KLaZrSnO6 in I-4, +1% biaxial strain in the (110) plane | DFT-PBEsol (remark: doubtful) | electron effective mass 0.69 m_e
C₃H₉ClSi in P2₁/m, at 0.5 GPa | r2SCAN+D3(BJ) | electron effective mass 0.54 m_e
In₂TaPO₈ in Cmmm, at 6 GPa | DFT (r2SCAN) | electron effective mass 0.82 m_e
calcium wolframate (CaWO₄) in I4₁/a, +3% biaxial strain in the (100) plane, other dimensions held | DFT (r2SCAN) | electron effective mass 2.97 m_e
Rb₂TiWN₄ in I4̄, +2% biaxial strain in the (001) plane, other dimensions held | LAK | electron effective mass 0.54 m_e
LuCuO₂ in R3̄m | DFT-PBEsol | electron effective mass 0.64 m_e
arsenious oxide (As₂O₃) in P4̄2₁c | MS2 | electron effective mass 0.76 m_e
Cd4MgSTe4 in R3m | hybrid DFT (HSE06) | electron effective mass 0.15 m_e
La2STeH2 in P-3m1, +2% uniaxial strain along [1-100] | PBEsol+D3(BJ) | electron effective mass 0.36 m_e
Rb₂SnSe₂O₈ in R3̄m | revTPSS | electron effective mass 0.58 m_e
Pb₃Be₃S₂Se₄ in Cm, -0.75% uniaxial strain along [010] | GLLB-SC (remark: doubtful) | electron effective mass 1.10 m_e
boron monoselenide (BSe) in R3̄m | HSE03 | electron effective mass 0.34 m_e
Al2PAs in P1 | mBJ | electron effective mass 0.35 m_e
wurtzite aluminium arsenide in P6₃mc, +2% uniaxial strain along [0001] | PBEsol+D3 | electron effective mass 0.28 m_e [measured: unstrained AlAs (zincblende, F-43m): electron mass = 0.35 m_e (300 K)]
ordered Mg₀.₆Hg₀.₄Se in I4̄m2, +1.5% biaxial strain in the (001) plane, other dimensions held | DFT-PBEsol | electron effective mass 0.09 m_e
TeBr₃ in Cm | HSE06+D3 (remark: doubtful) | electron effective mass 1.95 m_e
chalcopyrite copper aluminium ditelluride, -2.25% uniaxial strain along [001], other dimensions held | DFT (r2SCAN) | electron effective mass 0.43 m_e
CsLaS₂ in P6₃/mmc | DFT (r2SCAN) | electron effective mass 0.63 m_e
sodium rhenate(VII) (NaReO₄) in I4₁/amd | mBJ (remark: doubtful) | electron effective mass 5.55 m_e
HfNb₃O₆ in R3̄ | DFT (r2SCAN) (remark: doubtful) | electron effective mass 2.79 m_e
HfSnS₄ in P3̄m1 | r2SCAN+rVV10 | electron effective mass 0.64 m_e
C₁₀H₈As₃O₆V in C2 | r2SCAN+D3(BJ)-ATM | electron effective mass 1.09 m_e
KAlSe₂ in I4/mcm, +1.2% biaxial strain in the (001) plane | revTPSS | electron effective mass 0.23 m_e
Li₃WO₃H₃ in R3 | DFT-PBEsol (remark: doubtful) | electron effective mass 4.03 m_e